Calculated properties

Within PBEsol ΔSCF on HSE06 geometries, the mean line of the regular Y atoms inside the amorphous Y2O3 in a stack of amorphous SiO2 with an amorphous Y2O3 overlayer (remark: one small model of the interface) is found to have an Y 3d ΔBE, solid (vs. amorphous Y2O3 VBM) minus YF3 gas (vs. vacuum level) of -10.44 eV.